Calculated properties

crystal & symmetry & functional & volume [Å³/atom] \\
\hline
Ir$_{4}$Au$_{5}$Ni & P4/mmm & GGA-PBEsol & 15.1 \\